Computed values

hydrolytic cleavage of the indium–antimony bond of the InSb model compound In(OH)2(H2O)-SbH2 by H2O in an aqueous medium, hydrolyzed in pure water, 3 more waters included explicitly
functional: LC-ωPBE-D3(BJ)/SMD//B3LYP-D4
remark: this method missed its lab check; the change with temperature is unreliable; B3LYP-D4 and ωB97M-V disagree, so the saddle may be misplaced; the metal has fewer neighbors than in many solids, so may react far more easily than its film; the metal may hold too few waters; ωB97M-V's barriers on metals are below measured ones
log10 k (Eyring, per bond, k in s⁻¹, 80 °C, pure water): -5.3
log10 k (Eyring, per bond, k in s⁻¹, 160 °C, pure water): -3.5

aqueous cleavage of the Si-O bond of SiH2(GeH3)-OH (a cluster model of SiGe) by OH⁻, 3 additional explicit H₂O, etchant at 1 mol L⁻¹, associative reaction path
functional: LC-ωPBE-D3(BJ)/SMD//B3LYP-D4
remark: this method missed its lab check; the change with temperature is unreliable
log10 k (Eyring, per bond, k in s⁻¹, 80 °C, 1 M etchant): 3.7

the aqueous cleavage of the Si-H bond of SiH2(CH3)-H (a cluster model of hydrogen-rich SiC or SiCO) by F⁻, 3 further explicit waters, etchant at 1 mol/L, associative path
functional: PBE0-D3(BJ)/SMD//B3LYP-D4
remark: this method missed its lab check; the change with temperature is unreliable
log10 k (Eyring, per bond, k in s⁻¹, 80 °C, 1 M etchant): -3.5

the aqueous cleavage of the Si-O bond of SiF3-OGa(OH)2(H2O) (a cluster model of a silicate of Ga) by HF with H3O⁺, 3 further explicit waters, etchant at 1 mol/L, its parts already together, associative path
functional: ωB97M-V/C-PCM//B3LYP-D4
remark: this method missed its lab check; the change with temperature is unreliable; the metal has fewer neighbors than in many solids, so may react far more easily than its film; the metal may hold too few waters; forms with a further bridge, which can be much lower, were left out
per-bond log10 TST rate (rate in s⁻¹) for 1 M preassociated etchant at T = 80 °C: 7.6